{"formula": "NaP2BiSe6", "sg": "P2_1, #4", "xc": "r²SCAN", "remark": "doubtful: it includes the strain energy of another functional's geometry", "E_form [eV atom⁻¹]": -0.44}
{"formula": "GeSn2N4", "sg": "Pm, #6", "xc": "GGA-PBEsol", "volumetric mass density [g/cm3]": 5.849, "average nearest-neighbor distance [angstrom]": 1.939, "a-axis lattice constant [angstrom]": 8.458, "lattice parameter b [angstrom]": 3.306, "lattice constant c [angstrom]": 8.484, "lattice angle β of the conventional cell [degrees]": 118.8}
{"formula": "Na2LiS3", "sg": "Amm2", "xc": "SCAN", "remark": "doubtful: it includes the strain energy of another functional's geometry", "E_form [eV atom⁻¹]": -1.01}
{"formula": "chalcopyrite CuGaTe2", "sg": "I-42d", "case": "-1.6% biaxial strain in the (001) plane", "xc": "r²SCAN+D3(BJ)-ATM", "strain energy [meV/atom]": 3.598, "⟨σ∥⟩ (tension positive) [GPa]": -1.336}